Calculated properties

crystal & symmetry & system & functional & remark & result \\
\hline
gas-phase EI fragmentation GeFI + e⁻ → [GeF]⁺ + I + 2e⁻ & - & - & PBE0-D3(BJ)//ωB97X-D3(BJ) & not checked against measurements & thermodynamic threshold energy at 0 K 10.50 eV \\
gaseous Mo(NtBu)(NMe2)2 & - & name: (tert-butylimido)bis(dimethylamido)molybdenum & PBE0-D3(BJ)//ωB97X-D3(BJ) & not checked against measurements; a ground state's spin is unsure & vertical ionization energy 5.39 eV; adiabatic ionization energy (AIE) 5.40 eV; EA_adiab 0.61 eV \\
conversion of CoH(PF₃)₄(g) + AlH(CH₃)₂(g) into CoAl(s) + 4 PF₃(g) + 2 CH₄(g) & - & - & ωB97M(2) with measured sublimation enthalpies and rev-vdW-DF2's formation energy of the solid & the same calculation in ωB97M-V missed its lab check & change in enthalpy on reaction, ΔH, at 298 K 1.30 eV \\
adsorbate-free Cu(111) paired with beta-Si₃N₄(0001) having 6.0 OH and 6.0 NH per square nanometre & - & initial uptake of tetrakis(tert-butoxo)hafnium with no inhibitor, p_precursor = 10 Pa & transition-state theory on rev-vdW-DF2//r2SCAN+rVV10 (no better than guessing on published processes) & this method missed its lab check on sticking probabilities; first steps on ideal surfaces, not a film's selectivity; the limits are for a further step that takes 1 s or no time; the slab has a lower form; this approach missed its lab check on selectivity & lower limit of the base-10 logarithm of the rate of uptake on Cu(111) relative to that on hydroxylated Si₃N₄ at 250 °C -0.8; lower limit of the base-10 logarithm of the rate of uptake on Cu(111) relative to that on hydroxylated Si₃N₄ at 350 °C -2.1; upper limit of the base-10 logarithm of the rate of uptake on Cu(111) relative to that on hydroxylated Si₃N₄ at 250 °C 2.1; upper limit of the base-10 logarithm of the rate of uptake on Cu(111) relative to that on hydroxylated Si₃N₄ at 350 °C 2.2 \\
gas-phase DEA reaction e⁻ + SCl → S + Cl⁻ & - & - & r2SCAN-D4//ωB97X-D3(BJ) & not checked against measurements & thermodynamic threshold energy at 0 K -0.49 eV \\
Mo(110), with half a layer of O in threefold hollows (2×1) & - & C atom (bonded to 2 H and 2 C; 1.9 Å above the adsorbate-free surface's top heavy atom) of intact adsorbed 3-hexyne, coverage 0.89 per nm² & PBEsol ΔSCF on r2SCAN+rVV10 geometries & its lab check passed, but had no case like this; a bond of the surface opens & BE(C 1s) relative to the Fermi edge with single-line experimental calibration 284.40 eV \\
zirconium (Zr) & P6₃/mmc & (101̄1) coherent twin boundary & PBEsol on r2SCAN geometries & not checked against measurements & fault energy per unit area 101 mJ/m² \\
amorphous Si3N4 with 4.3 NH2 and 4.3 NH per nm² & - & reaction Ru(tmm)(CO)3 → Ru(tmm)(CO)2* + CO (Ru(tmm)(CO)3 = tricarbonyl(trimethylenemethane)ruthenium) at a full inhibitor layer of benzotriazole (bound by benzotriazole + NH2* → C6H4N3* + NH3; 3.4 per nm²), less one molecule per cell,, 1.16 nm² cell, gas at 10 Pa & transition-state theory on rev-vdW-DF2//r2SCAN+rVV10 & not checked against measurements; an unconfirmed saddle; its edge-sharing tetrahedra may be unusually reactive; one patch of a glass that a learned potential made; the slab has a lower form; with estimated vibrations & log10(r_net / s⁻¹) per site at 150 °C, competing reactions neglected -16.7; log10(r_net / s⁻¹) per site at 250 °C, competing reactions neglected -13.6; log10(r_net / s⁻¹) per site at 350 °C, competing reactions neglected -11.4 \\
3-cation-layer CeO₂(111) slab (fluorite, Fm-3m) in vacuum & - & without adsorbed species & one-shot HSE06 on r2SCAN+rVV10 orbitals and geometries & this method missed its lab check; the k-mesh can miss a band edge & IP (bulk VBM, average of both sides) 7.20 eV \\
free-standing (110) slab of monoclinic (P21/c) Hf₀.₅Zr₀.₅O₂ with 10 cation layers & - & clean surfaces, Hf and Zr occupying alternate lattice planes & one-shot HSE06 on r2SCAN+rVV10 orbitals and geometries & not checked against measurements; the k-mesh can miss a band edge & IP (surface with the higher vacuum level) 6.72 eV; ionization energy of the surface with the lower vacuum level 6.64 eV; EA (higher-vacuum-level surface) 1.52 eV; EA (lower-vacuum-level face) 1.44 eV; calculated energy band gap (counting any surface states) 5.20 eV \\
amorphous InGaZnO₄ generated with a cooling rate of 3 K/ps & - & In atom (with a share of the trapped electrons; neighbours O at 2.09, 2.22, 2.32 and 2.33 Å; nearest metal Zn at 2.49 Å; 3.37 Å from the defect) at interstitial H (charge -1; as a hydroxyl; nearest metals Ga at 2.3 Å, Zn at 2.5 Å, Zn at 2.6 Å, In at 3.0 Å and Zn at 3.1 Å) & r2SCAN & such values missed their lab check, which had only other elements; a learned potential made the glass; it may ionize in a larger cell; metals trap two of the electrons, and in HSE06 such forms are almost never as stable as charge +1 & ¹¹⁵In C_Q -496 MHz; EFG asymmetry parameter η 0.48 \\
theta-alumina & C2/m & vacant Al site neighboring a vacant O site (VAl–VO), charge -2, spin 1/2, on the Al site with 4 O at a mean 1.77 Å and the O site with 3 Al at a mean 1.83 Å, about Cs symmetry, nucleus: O with 4 Al at 1.81 to 2.02 Å, 1.99 Å from the atom with the most spin & HSE06 & - & l = 1 component of the spin population in the atom's PAW sphere 0.036 electrons \\
amorphous Al₂O₃ capacitor with TiN(001) electrodes and 5.2 excess O atoms per nm² & - & Ti atom (bonded to 1 O at 1.80 Å and 5 N at 2.08 to 2.27 Å; in the electrode's outer plane) in a stack & LAK ΔSCF on r2SCAN geometries & atoms' shifts narrowly missed their lab check; one small model of the interface; the stack has a lower, rebuilt form & Ti 2p3/2 XPS peak position in binding energy (EF = 0, calibrated to one measured peak) 455.90 eV; EB(Ti 2p) − mean EB(Ti 2p, electrode interior) 0.99 eV \\
adsorbed Ta(CH₃O)₄ on Si-terminated TaSi₂(101̄2) & - & - & rev-vdW-DF2 & this method missed its lab check & formation energy relative to Ta(s), CH₄(g), H₂O(g) and H₂(g) -0.29 eV \\
2×1-reconstructed Si(100) slab with both atoms of every dimer singly H-terminated & - & C atom (in CH3Zn; bonded to 3 H and Zn) of reacted ZnMe2 (split into CH3Zn (on Si) and CH3 (on Si)), adsorbate coverage of 0.85 per nm² & PBEsol ΔSCF on r2SCAN+rVV10 geometries & not checked against measurements; other products may be lower; a charge-transfer final state, so the main line may lie higher & core-level C 1s binding-energy shift (relative to C bonded to 3 H and Zn in gaseous ZnMe2) -1.06 eV \\
reaction Ru(cymene)(chd)* → Ru(cyclo[CH2CHCHCHCHCH])(cymene)* + H* on Ru(0001) precovered with 0.6 cymene per nm² & - & 1.59 nm² cell, chd: 1,3-cyclohexadiene, cymene: p-cymene & RPBE//rev-vdW-DF2 & the reactant is unbound in this method, so this means little; the top lies below the separated reactants or products & activation energy from the adsorbed reactant -0.04 eV \\
clean TiN(100) surface & - & reaction CHO2* → H* + CO2 at a full inhibitor layer of HCOOH (bound by HCOOH → CHO2* + ½ H2; 5.6 per nm²), 1.78 nm² surface unit cell & rev-vdW-DF2//r2SCAN+rVV10 & r2SCAN+rVV10 missed its lab check on layers' densities and losses & reaction energy to the adsorbed products 2.05 eV; ΔE_rxn (separated products) 2.70 eV; product desorption energy 0.65 eV \\
gaseous C2Cl4 & - & name: tetrachloroethylene & ωB97X-D3(BJ) & - & Hirshfeld charge per Cl atom 0.02 e; Hirshfeld charge per C atom -0.05 e \\
homogeneous gas reaction in which SiCl(CH₃)₃ and AlCl₃ swap ligands to yield SiCl₂(CH₃)₂ and Al(CH₃)Cl₂ & - & - & transition-state theory with Eckart tunneling on CCSD(T)//ωB97X-D3(BJ) & not checked against measurements & log10(k∞/cm³ molecule⁻¹ s⁻¹) at 100 °C -35.5; log10(k∞/cm³ molecule⁻¹ s⁻¹) at 200 °C -31.2; log10(k∞/cm³ molecule⁻¹ s⁻¹) at 300 °C -28.4; log10(k∞/cm³ molecule⁻¹ s⁻¹) at 400 °C -26.4 \\
a-Si₂N₂O (1.7 NH₂ nm⁻², 3.4 OH nm⁻², 3.4 NH nm⁻²) & - & etch step (*NH)2(*O)SiF + HCl(g) → (*NH)(*O)SiClF + *NH2 (HCl breaking the Si-N back bond), 1.18 nm² cell, at the silicon atom that initially has bonds of 1.59 Å to fluorine, 1.64 Å to oxygen and 1.69 and 1.71 Å to nitrogen and loses the 1.71 Å bond & r2SCAN+rVV10 & one patch of a glass that a learned potential made; one site of one small amorphous model; the saddle covers only a later part of the step; the surface is metastable, as it has a lower form; so low a frequency is only rough & lower bound on the imaginary frequency of the transition state 26 cm^-1 \\
zinc blende AlN with Sc on 58.3% of the cation sites & - & stress-free, one quasi-random Sc28Al20N48 cell & PBEsol & not checked against measurements & energy relative to the rock salt phase 293.1 meV per formula unit \\
reaction TiCpCl2* + AlH3Cl* → TiHCpCl2* + AlH2Cl* on Al-terminated Al3Ti(110) & - & - & optB88-vdW//rev-vdW-DF2 & the same calculation in rev-vdW-DF2 missed its lab check; only an estimate, as no saddle converged & reaction barrier referenced to the separately adsorbed reactants 0.34 eV \\
monolayer α-In₂Se₃ & - & at -2% biaxial strain, in a form with sixfold metals and the middle anion centred (AbCaB), on the polar form's lattice & LDA & not checked against measurements & energy relative to the polar phase -28.09 meV per 5-atom cell \\
free-standing (111) slab of monoclinic (P21/c) ZrO₂ with 5 cation layers & - & 4 HF(ads) per side per cell, cell area 49 Å² & r2SCAN+rVV10 & not checked against measurements & effective coordination number (ECN) in cation layer 1 from the surface, top and bottom averaged 6.6; effective coordination number (ECN) in cation layer 2 from the surface, top and bottom averaged 6.7; effective coordination number (ECN) in cation layer 3 from the surface, top and bottom averaged 6.7 \\
borosilicate glass (4 B : 15 Si) with a single Li interstitial & - & defect charge +1, EF at mid-gap, mean over cells (lowest-energy site in each) & HSE06 on r2SCAN geometries & not checked against measurements; the glass is a bond-switching model & solution energy relative to an isolated Li atom -3.47 eV \\
zircon-type ZrSiO₄ & - & vacant Si site neighboring an interstitial H atom (Va_Si–Hᵢ), lowest formation energy configuration for each q & DD-r2SCAN & not checked against measurements & relaxation volume in charge state -3 with the Fermi level at the valence band maximum 9.2 Å3; relaxation volume in charge state -3 with the Fermi level at the conduction band minimum -3.7 Å3; gradient of formation energy against tensile biaxial strain, (001) plane, charge -3, p-type limit (EF at VBM) -108 meV/%; lowest slope of formation energy vs. tensile strain among defect orientations, uniaxial stress along [100], charge -3, Fermi level at the valence band maximum -64 meV/%; formation energy change per unit tensile strain under [100] uniaxial stress, highest value over orientations, q = -3, EF at the valence band maximum -39 meV/% \\
SiO2 on Si(001) (model 3) & - & O atom (bonded to 3 Si at 1.76 to 1.88 Å; 2.6 Å from the defect's centre; 1.6 Å into the Si from the interface) at interstitial H (charge +1; 0.5 Å into the amorphous SiO2 from the interface) in a stack & r2SCAN ΔSCF on HSE06 geometries & atoms' shifts narrowly missed their lab check; one small model of the interface; includes a wider rearrangement of the stack; a final state kept from drawing electrons into an empty level; includes this model's interface dipole & ΔBE(O 1s) vs. the interior mean of defect-free amorphous SiO₂ 0.53 eV \\
wurtzite GaN with Sc on 29.2% of the cation sites & - & stress-free, one quasi-random Ga34Sc14N48 cell & r2SCAN+rVV10 & - & effective coordination number of gallium 4.0; average bond length of Ga 1.957 Å; effective coordination number of scandium 4.0; average bond length of Sc 2.076 Å; effective coordination number of nitrogen 3.9; average bond length of N 1.984 Å \\
monoclinic hafnium oxide & P2₁/c & interstitial Au atom (Auᵢ), charge +3, atom: Hf with 7 O at 2.01 to 2.28 Å and 1 Au at 2.64 Å, 2.6 Å from the defect & PBEsol ΔSCF on r2SCAN geometries & such values missed their lab check, which had only other elements; the frozen core may make Hf's shifts 10 to 20% too large & Hf 4f binding energy shift with respect to the pristine bulk 0.69 eV \\
3-layer stack of GaS in AbbA CaaC AccA stacking & - & site letters run upward through the stack, cations lowercase and anions uppercase & r2SCAN+rVV10 & - & distance between neighboring atomic planes at the interface of layers 1 and 2 from the bottom 3.184 Å; distance between neighboring atomic planes at the interface of layers 2 and 3 from the bottom 3.208 Å \\
tetragonal (P42/nmc) Hf0.5Zr0.5O2 with Y on 6.25% of the cation sites, compensating vacancies on 1.56% of the O sites and uncompensated vacancies on 1.56% of the O sites & - & stress-free, one quasi-random Hf15Zr15Y2O62 cell & LDA & not checked against measurements & one third of the trace of the optical dielectric tensor 5.57 \\
CsC8 & P6/mmm & r2SCAN structure & LAK & - & G/A (ballistic) across (0001) 0.0730 ×10¹⁵ S/m²; G/A (ballistic) across (101̄0) 0.403 ×10¹⁵ S/m²; G/A (ballistic) across (112̄0) 0.419 ×10¹⁵ S/m²; G/A (ballistic) across (101̄1) 0.334 ×10¹⁵ S/m² \\